rev-vdW-DF2 run on C12H14N4O6Cd in P-1 finished: computed band gap = 2.43 eV
BEEF-vdW run on Hf₃TiTa₄Si₄ in Amm2, No. 38 finished: volume = 17.6 Å³ per atom